First-principles data

r²SCAN run on ScZr2Fe3 (space group P4/mmm, No. 123) finished: free-carrier plasma frequency = 3.07 eV, Fermi velocity v_F (rms) = 2.34 ×10⁵ m/s, resistivity–mean free path product (ρλ) = 14.7 ×10⁻¹⁶ Ω m², minimum plasma frequency = 1.52 eV, largest principal value of ω_p = 3.60 eV, electrical resistivity times electron mean free path (ρ·λ) for transport along the best axis = 10.7 ×10⁻¹⁶ Ω m²